CoSi2 [#225], randomly placed F atoms on Co sites, 5.8 defects per 100 lattice sites, i.e. 17% of the Co sublattice | r2SCAN on PBEsol geometries (remark: many defects may have changed form on relaxing; not fully relaxed) | approximate percentage of the projected density of states at E_F on Co atoms 69 % | approximate percentage of the projected density of states at E_F on Si atoms 29 % | approximate percentage of the projected density of states at E_F on F atoms 2 %
Al3Sc [Pm-3m], randomly placed Zn atoms on Al sites, 2.9 per 100 lattice sites, or 4% of the Al sites | r2SCAN on PBEsol geometries | approximate percentage of the projected density of states at E_F on Sc atoms 72 % | approximate percentage of the projected density of states at E_F on Al atoms 26 % | approximate percentage of the projected density of states at E_F on Zn atoms 2 %
Rh [#225], randomly placed Cu atoms on Rh sites, 12.0 defects per 100 lattice sites | r2SCAN on PBEsol geometries | approximate percentage of the projected density of states at E_F on Rh atoms 94 % | approximate percentage of the projected density of states at E_F on Cu atoms 6 %
Ru [#194], randomly placed Cu atoms on Ru sites, 12.0 defects per 100 lattice sites | r2SCAN on PBEsol geometries | approximate percentage of the projected density of states at E_F on Ru atoms 94 % | approximate percentage of the projected density of states at E_F on Cu atoms 6 %
Cu [#225], randomly placed Ir atoms on Cu sites, 12.0 defects per 100 lattice sites | r2SCAN on PBEsol geometries | approximate percentage of the projected density of states at E_F on Cu atoms 60 % | approximate percentage of the projected density of states at E_F on Ir atoms 40 %
TiSi2 [#70], randomly placed Pd atoms on Ti sites, 2.9 defects per 100 lattice sites, i.e. 9% of the Ti sublattice | r2SCAN on PBEsol geometries | approximate percentage of the projected density of states at E_F on Ti atoms 75 % | approximate percentage of the projected density of states at E_F on Si atoms 19 % | approximate percentage of the projected density of states at E_F on Pd atoms 5 %
Ta [#229], randomly placed Ar atoms on Ta sites, 3.0 defects per 100 lattice sites | r2SCAN on PBEsol geometries (remark: many defects may have changed form on relaxing) | approximate percentage of the projected density of states at E_F on Ta atoms 100 % | approximate percentage of the projected density of states at E_F on Ar atoms 0.0 %
Al [#225], randomly placed Ir atoms on Al sites, 12.0 defects per 100 lattice sites | r2SCAN on PBEsol geometries | approximate percentage of the projected density of states at E_F on Al atoms 53 % | approximate percentage of the projected density of states at E_F on Ir atoms 47 %
AlIr [#221], randomly placed Cl atoms on Ir sites, 6.1 defects per 100 lattice sites, i.e. 12% of the Ir sublattice | r2SCAN on PBEsol geometries (remark: many defects may have changed form on relaxing; not fully relaxed) | approximate percentage of the projected density of states at E_F on Ir atoms 91 % | approximate percentage of the projected density of states at E_F on Al atoms 6 % | approximate percentage of the projected density of states at E_F on Cl atoms 4 %